DFT results

Nb3Mo2CrC4N2 [C2/m, No. 12]
functional: DFT-r2SCAN
remark: not the ground state; doubtful: it includes the strain energy of another functional's geometry
E_mix (ref. Nb3Mo2CrN6 and Nb3Mo2CrC6, both C2/m): -2.523 meV atom⁻¹